Computed values

The reaction MoO2Cl2 → MoO2Cl* + Cl* at a full inhibitor layer of pyridine (bound by pyridine → C5H4N* + ½ H2; 5.2 per nm²), less one molecule per cell, on bare cubic TaN(100), distorted (1.54 nm² cell) was studied in r²SCAN+rVV10 (remark: not checked against measurements; a lower path may exist; from a constrained structure, not a true saddle; the ideal slab's distortion is peculiar to this cell; the top may be a constrained point on the way into the layer), where its ΔE_TS (vs. separated reactants) equals -1.12 eV and its change in transition-state energy on inhibition, inhibited minus uninhibited, most favourable site on each surface equals 4.80 eV.

The reaction Ru(tmm)(CO)3 → C7H5O3Ru* + H* (by C-H scission; Ru(tmm)(CO)3 = tricarbonyl(trimethylenemethane)ruthenium) at a full inhibitor layer of (dimethylamino)dimethyl(octyl)silane (bound by SiMe2(nOct)(NMe2) → SiC12H28N* + ½ H2; 1.9 per nm²), less one molecule per cell, on bare ruthenium(0001) (A = 1.57 nm² per cell) was studied in r²SCAN+rVV10 (remark: not checked against measurements; the reference layer relaxed to a lower form; the top may be a constrained point on the way into the layer), where its ΔE_TS (vs. separated reactants) equals -0.46 eV and its change in transition-state energy on inhibition, inhibited minus uninhibited, most favourable site on each surface equals 3.17 eV.

Within RPBE//r²SCAN+rVV10, the reaction Co(CO)3(NO) → O* + C3CoNO3* on clean TiN (100) facet (A = 1.16 nm² per cell) (remark: r2SCAN+rVV10 missed its lab check on barriers; its electronic state is in doubt; other bonds change too) is found to have a ΔE_TS (vs. separated reactants) of 0.33 eV.

Within r²SCAN+rVV10, the reaction [C6H6N]* + HfCl4 → Cl* + [C6H6N]HfCl3* at a full inhibitor layer of aniline (bound by aniline → C6H6N* + ½ H2; 3.9 per nm²) on Mo(110) with a (2×1) overlayer of 0.5 ML O in threefold hollow sites (A = 1.82 nm² per cell) (remark: not checked against measurements; the top may be a constrained point on the way into the layer) is found to have a ΔE_TS (vs. separated reactants) of 0.74 eV.

The reaction [C2H3O2]* + MoCl5 → Cl* + [C2H3O2]MoCl4 at a full inhibitor layer of acetic acid (bound by AcOH + OH* → C2H3O2* + H2O; 3.4 per nm²) on a-WO3 surface (4.1 OH nm⁻²) representing the native oxide of tungsten (A = 1.46 nm² per cell) was studied in optB88-vdW//r²SCAN+rVV10 (remark: not checked against measurements; from a constrained structure, not a true saddle; one patch of a glass that a learned potential made), where its ΔE_TS (vs. separated reactants) equals 0.60 eV and its reaction barrier from the adsorbed state equals 1.83 eV.

The reaction N-H* + Ru(PhEt)(Et-chd) → N-Ru(PhEt)(Et-chd·H)* (Ru(PhEt)(Et-chd) = (1-ethyl-1,4-cyclohexadiene)(ethylbenzene)ruthenium) on amorphous Si3N4 with 4.3 F and 4.3 NH per nm² (1.16 nm² cell) was studied in ωB97M-V//r²SCAN+rVV10 (remark: r2SCAN+rVV10 missed its lab check on barriers; a lower path may exist; its edge-sharing tetrahedra may be unusually reactive; one patch of a glass that a learned potential made; the saddle may be that of another motion; the slab has a lower form), where its ΔE_TS (vs. separated reactants) equals 0.88 eV.

Within r²SCAN+rVV10, the reaction Ru(tmm)(CO)3 → C7H5O3Ru* + H* (by C-H scission; Ru(tmm)(CO)3 = tricarbonyl(trimethylenemethane)ruthenium) at a full inhibitor layer of butylphosphonic acid (bound by BuPO3H2 → PC4H10O3* + ½ H2; 4.8 per nm²) on bare platinum(111) (A = 1.67 nm² per cell) (remark: not checked against measurements; from a constrained structure, not a true saddle) is found to have a ΔE_TS (vs. separated reactants) of 4.87 eV, a reaction barrier from the adsorbed state of 5.24 eV and a change in transition-state energy on inhibition, inhibited minus uninhibited, most favourable site on each surface of 7.90 eV.

The reaction O-[C4H12NSi]* + Ru(EtCp)2 → O-Ru(EtCp)* + [C4H12NSi]EtCp (Ru(EtCp)2 = bis(ethylcyclopentadienyl)ruthenium) at a full inhibitor layer of bis(dimethylamino)dimethylsilane (bound by SiMe2(NMe2)2 + H* → SiC4H12N* + C2H7N; 2.0 per nm²), less one molecule per cell, on amorphous MoO3 slab with a surface OH density of 4.1 per nm², modeling the native oxide on molybdenum (A = 1.46 nm² per cell) was studied in optB88-vdW//r²SCAN+rVV10 (remark: not checked against measurements; from a constrained structure, not a true saddle; its electronic state is in doubt; one patch of a glass that a learned potential made), where its ΔE_TS (vs. separated reactants) equals 2.12 eV.

The reaction O-H* + HfCpCl3 → O-Hf(C5H5)Cl2* + HCl (HfCpCl3 = trichloro(cyclopentadienyl)hafnium) at a full inhibitor layer of butanethiol (bound by BuSH + OH* → C4H9S* + H2O; 3.3 per nm²) on amorphous HfO2 surface with an OH density of 6.7 nm⁻² (A = 1.19 nm² per cell) was studied in r²SCAN+rVV10 (remark: not checked against measurements; from a constrained structure, not a true saddle; one patch of a glass that a learned potential made), where its ΔE_TS (vs. separated reactants) equals -0.33 eV, its reaction barrier from the adsorbed state equals 0.99 eV and its change in transition-state energy on inhibition, inhibited minus uninhibited, most favourable site on each surface equals 0.88 eV.

Within HSE06-D3(BJ)//r²SCAN+rVV10, the reaction MoO2Cl2 → MoO2Cl* + Cl* at a full inhibitor layer of butylphosphonic acid (bound by BuPO3H2 → PC4H10O3* + H*; 2.8 per nm²), less one molecule per cell, on wurtzite-type CoO(0001) surface with a bridging OH coverage of 5.7 nm⁻² (model of the native oxide of Co) (A = 1.40 nm² per cell) (remark: not checked against measurements; the inhibitors move aside, over an unknown barrier) is found to have a ΔE_TS (vs. separated reactants) of -2.44 eV, a change in transition-state energy on inhibition, inhibited minus uninhibited, most favourable site on each surface of 0.13 eV and a reaction energy to the adsorbed products, relative to the separated reactants of -2.52 eV.

The reaction O-H* + Ru(EtCp)2 → O-Ru(EtCp)* + EtCpH (Ru(EtCp)2 = bis(ethylcyclopentadienyl)ruthenium) at a full inhibitor layer of phenylphosphonic acid (bound by PhPO3H2 + OH* → PC6H6O3* + H2O; 3.4 per nm²), less one molecule per cell, on amorphous SiO2 with 4.1 OH per nm² (1.45 nm² cell) was studied in ωB97M-V//r²SCAN+rVV10 (remark: not checked against measurements; from a constrained structure, not a true saddle; one patch of a glass that a learned potential made; the slab has a lower form), where its ΔE_TS (vs. separated reactants) equals 1.53 eV and its reaction barrier from the adsorbed state equals 2.52 eV.

Within r²SCAN+rVV10, the reaction [C4H9S]* + Hf(NMe2)4 → NMe2* + [C4H9S]Hf(NMe2)3 (Hf(NMe2)4 = tetrakis(dimethylamido)hafnium) at a full inhibitor layer of butanethiol (bound by BuSH + NH2* → C4H9S* + NH3; 3.4 per nm²), less one molecule per cell, on silicon (100)-(2×1) surface in which every dimer carries one NH2 group and one hydrogen atom (NH2 always on the same side of the row) (A = 1.18 nm² per cell) (remark: not checked against measurements; from a constrained structure, not a true saddle) is found to have a ΔE_TS (vs. separated reactants) of 0.09 eV and a reaction barrier from the adsorbed state of 0.94 eV.

The reaction O-[C4H11Si]* + MoO2Cl2 → O-MoOCl2(O[C4H11Si])* at a full inhibitor layer of butylsilane (bound by SiH3(nBu) + H* → SiC4H11* + H2; 2.7 per nm²) on amorphous Al2O3 with 7.2 OH per nm² (1.11 nm² cell) was studied in ωB97M-V//r²SCAN+rVV10 (remark: not checked against measurements; from a constrained structure, not a true saddle; one patch of a glass that a learned potential made; the slab has a lower form), where its ΔE_TS (vs. separated reactants) equals 0.18 eV and its reaction barrier from the adsorbed state equals 1.01 eV.

Within r²SCAN+rVV10, the reaction Hf(NMe2)4 → C8H23HfN4* + H* (by C-H scission; Hf(NMe2)4 = tetrakis(dimethylamido)hafnium) at a full inhibitor layer of imidazole (bound by imidazole → C3H3N2* + ½ H2; 6.1 per nm²) on bare W(110) (1.48 nm² cell) (remark: not checked against measurements; from a constrained structure, not a true saddle; the inhibitors move aside, over an unknown barrier) is found to have a ΔE_TS (vs. separated reactants) of 2.49 eV, a reaction barrier from the adsorbed state of 3.24 eV and a change in transition-state energy on inhibition, inhibited minus uninhibited, most favourable site on each surface of 6.11 eV.

The reaction RuO4 → Ru* + O* + O* + O* + O* (in which further bonds part too) on bare tantalum(110) (A = 1.23 nm² per cell) was studied in rev-vdW-DF2//r²SCAN+rVV10 (remark: r2SCAN+rVV10 missed its lab check on barriers; a higher saddle may lie on the way; a structure isn't fully relaxed; other bonds change too), where its ΔE_TS (vs. separated reactants) equals -12.80 eV and its largest barrier from a minimum on the path itself equals 0.01 eV.

The reaction Hf(NMe2)4 → C8H23HfN4* + H* (by C-H scission; Hf(NMe2)4 = tetrakis(dimethylamido)hafnium) at a full inhibitor layer of (dimethylamino)trimethylsilane (bound by SiMe3(NMe2) → SiC5H14N* + ½ H2; 2.0 per nm²) on bare rhodium(111) (A = 0.99 nm² per cell) was studied in rev-vdW-DF2//r²SCAN+rVV10 (remark: not checked against measurements; its electronic state is in doubt; r2SCAN+rVV10's magnetism here may be an artefact), where its ΔE_TS (vs. separated reactants) equals 0.05 eV, its reaction barrier from the adsorbed state equals 0.91 eV, its change in transition-state energy on inhibition, inhibited minus uninhibited, most favourable site on each surface equals 2.90 eV and its reaction energy to the adsorbed products, relative to the separated reactants equals -0.37 eV.

Within rev-vdW-DF2//r²SCAN+rVV10, the reaction MoO2Cl2 → MoO2Cl* + Cl* at a full inhibitor layer of aniline (bound by aniline + OH* → C6H6N* + H2O; 3.3 per nm²), less one molecule per cell, on hydroxylated (0001) face of hexagonal La2O3 at an areal OH density of 10.0 nm⁻² (A = 1.20 nm² per cell) (remark: not checked against measurements; from a constrained structure, not a true saddle; the slab has a lower form; the surface has many forms, and lower ones may exist) is found to have a ΔE_TS (vs. separated reactants) of -1.07 eV, a reaction barrier from the adsorbed state of 0.29 eV and a change in transition-state energy on inhibition, inhibited minus uninhibited, most favourable site on each surface of 1.59 eV.

Within optB88-vdW//r²SCAN+rVV10, the reaction MoF6 → MoF5* + F* (with one of the surface's O pulled off it and onto the Mo) on amorphous InGaZnO4 surface with an OH density of 6.9 nm⁻² (A = 1.16 nm² per cell) (remark: r2SCAN+rVV10 missed its lab check on barriers; an approximate top, which may be no true saddle; one patch of a glass that a learned potential made; other bonds change too; the saddle covers only part of the step; the saddle may be that of another motion; the slab has a lower form) is found to have a ΔE_TS (vs. separated reactants) of -1.90 eV.

The reaction Ru(tmm)(CO)3 → C7H5O3Ru* + H* (by C-H scission; Ru(tmm)(CO)3 = tricarbonyl(trimethylenemethane)ruthenium) on bare W-terminated WC(0001) (A = 0.88 nm² per cell) was studied in optB88-vdW//r²SCAN+rVV10 (remark: r2SCAN+rVV10 missed its lab check on barriers), where its ΔE_TS (vs. separated reactants) equals -4.97 eV.

The reaction [C2H3O2]* + Ru(EtCp)2 → EtCp* + [C2H3O2]Ru(EtCp)* (Ru(EtCp)2 = bis(ethylcyclopentadienyl)ruthenium) at a full inhibitor layer of acetic acid (bound by AcOH + OH* → C2H3O2* + H2O; 3.8 per nm²), less one molecule per cell, on disordered RuO2 layer on Ru(0001), with 3.8 OH per nm² (a model of ruthenium's native oxide) (1.57 nm² cell) was studied in optB88-vdW//r²SCAN+rVV10 (remark: not checked against measurements; from a constrained structure, not a true saddle; its electronic state is in doubt; one patch of a glass that a learned potential made; the reference layer relaxed to a lower form), where its ΔE_TS (vs. separated reactants) equals 1.21 eV and its reaction barrier from the adsorbed state equals 2.34 eV.

The reaction MoH(C5H5)2* + H2 → MoH2(C5H5)* + CpH on amorphous TiO2 with 4.1 OH per nm², carrying the product of O-H* + MoCp2H2 → O-MoH(C5H5)2* + H2 (1.46 nm² cell) was studied in r²SCAN+rVV10 (remark: not checked against measurements; a lower path may exist; one patch of a glass that a learned potential made; the reference surface relaxed to a lower form; the surface rearranged as it relaxed), where its ΔE_TS (vs. separated reactants) equals 1.56 eV.

Within r²SCAN+rVV10, the reaction [C6H5N]H* + Hf(NMe2)4 → [C6H5N]Hf(NMe2)3* + HNMe2 (Hf(NMe2)4 = tetrakis(dimethylamido)hafnium) at a full inhibitor layer of aniline (bound by aniline → C6H6N* + H*; 2.7 per nm²) on bare NiSi(010) surface, indexed in Pnma with b as the shortest axis (A = 1.13 nm² per cell) (remark: not checked against measurements; an unconfirmed saddle; other bonds change too; the slab has a lower form) is found to have a ΔE_TS (vs. separated reactants) of 0.28 eV and a reaction barrier from the adsorbed state of 1.34 eV.